At the PBEsol level, a 4-atom Cu cluster on TiN(111), with a full layer of O in the places of the next N, and H on one O in three (lowest-energy geometry found, no chemical reaction with the support) (remark: the same calculation in r2SCAN+rVV10 missed its lab check; an idealized termination) shows an energy per atom relative to the bulk metal of 1.75 eV, an Eb/n relative to isolated gas-phase atoms (positive = bound) of 2.32 eV and a dissociation energy into adsorbed 2-atom and 2-atom clusters of 1.57 eV.
At the r²SCAN+rVV10 level, a 3-atom Rh cluster on chlorinated monoclinic HfO2(-111), with 2.3 terminal Cl and 6.9 bridging Cl per nm² (putative ground state, reactive adsorption included) (remark: this method missed its lab check; an atom lies within the surface; it reacts with the surface, and a lower structure may well be missing) shows an energy per atom relative to the bulk metal of 1.64 eV and an Eb/n relative to isolated gas-phase atoms (positive = bound) of 4.15 eV.
According to r²SCAN+rVV10, the Cu_n cluster (n = 2) on Si(100)-(2×1) precovered with one NH2 + H pair per dimer, all NH2 on a single side of the dimer row (lowest-energy geometry found, no chemical reaction with the support) (remark: this method missed its lab check; may include a change of the surface itself; an atom lies within the surface; a much lower form may have been missed; rests on an intact structure that is metastable against reacting with the surface) has an energy per atom relative to the bulk metal of 1.45 eV and an Eb/n relative to isolated gas-phase atoms (positive = bound) of 2.69 eV.
According to rev-vdW-DF2, 2-atom Ir cluster on a free-standing MoS2 monolayer with 1/16 of the top-layer S atoms removed (lowest-energy geometry found, no chemical reaction with the support) (remark: the same calculation in r2SCAN+rVV10 missed its lab check) has an energy per atom relative to the bulk metal of 2.39 eV and an Eb/n relative to isolated gas-phase atoms (positive = bound) of 5.32 eV.